vdW-DF3-opt2 run on rock-salt TbN finished: a-axis lattice constant = 4.911 Å; vs experimental value: a = 4.933 Å (NaCl type)